compound & space group & system & method & result \\
\hline
Ti3Be4C5 & R-3m & - & r²SCAN & E_form -0.62 eV/atom \\
Pd3SnO8 & P21/c & - & strained cells' levels (r2SCAN, without spin-orbit coupling) & conduction-band deformation potential 4.8 eV \\
BeCl2 (beryllium dichloride) & I-42d & - & Boltzmann equation in r2SCAN+rVV10 & coherence fraction κC/(κP + κC) at 300 K from r2SCAN BTE calculations 3.00 %; r2SCAN+rVV10 anisotropy ratio (max/min) of the lattice thermal conductivity at 300 K 1.3; minimum over directions of the lattice thermal conductivity κl at 300 K from r2SCAN Boltzmann transport 4.53 W m⁻¹ K⁻¹; mode-averaged phonon linewidth normalized by frequency at 300 K in r2SCAN with van der Waals corrections 1.3 %; orientation-averaged phonon thermal conductivity at 300 K from r²SCAN Boltzmann transport calculations 5.05 W m⁻¹ K⁻¹ \\
ScGa3O6 & R3 & - & r²SCAN & calculated density 5.71 g/cm3; energy relative to competing phases 45 meV/atom; cohesive energy 5.41 eV/atom \\
Ba4GaAl5WO16 & I-4m2 & - & r²SCAN & calculated density 4.32 g/cm3; energy relative to competing phases 16 meV/atom; cohesive energy 6.14 eV/atom \\
ordered PtSe0.25S0.75 & I-42m & (112) surface & r²SCAN & surface energy per unit area 0.88 J m⁻² \\
CdZnSn2As4 & I-4 & - & HSE & calculated minimum direct band gap 0.34 eV \\
NbV2Si & Ama2 & - & r²SCAN & average volume per atom 14.1 Å^3/atom \\